Sb₄O₇ (P1̄)
functional: DFT-LDA
electron effective mass m*: 0.88 m₀

AgPbIrH6 (P3m1)
functional: DFT (PBEsol)
electron effective mass m*: 0.63 m₀

Zn₂SrO₃ (Immm)
functional: PBEsol+U
electron effective mass m*: 0.27 m₀

NaPbIrH6 (P3m1)
functional: optB88-vdW
electron effective mass m*: 0.69 m₀

AlZn₂LiSe₄ (I4̄)
functional: OFR2
electron effective mass m*: 0.18 m₀

ordered W₀.₅Mo₀.₅O₃ (R3m)
functional: AM05
electron effective mass m*: 0.79 m₀

ZrLi₂Na₂O₄ (C2/m)
functional: r²SCAN+D3(BJ)-ATM
electron effective mass m*: 0.65 m₀

Ba2CdIn2O6 (C2/m)
functional: BEEF-vdW
electron effective mass m*: 0.37 m₀

Ga₂InP₂Sb (Cm)
functional: DFT (PBEsol)
electron effective mass m*: 0.05 m₀

Ta₂PbO₆ (P4/mmm)
functional: DFT-LDA
remark: doubtful
electron effective mass m*: 0.43 m₀

BaSrLa2Se6 (Cm)
functional: r2SCAN meta-GGA
remark: doubtful
electron effective mass m*: 1.52 m₀

ordered Ba₁.₅Sr₀.₅ZnPSb (Pm)
functional: rev-vdW-DF2
remark: doubtful
electron effective mass m*: 0.53 m₀

B₃N₂P (I4̄m2)
functional: r2SCAN meta-GGA
electron effective mass m*: 0.43 m₀

CdSrBaB₂O₆ (Cm)
functional: DFT (PBEsol)
electron effective mass m*: 0.45 m₀

SnMgN₂ (I4̄2d)
functional: DFT (PBEsol)
electron effective mass m*: 0.13 m₀

HgPbS₂ (P3m1)
functional: v2-sregTM
electron effective mass m*: 0.17 m₀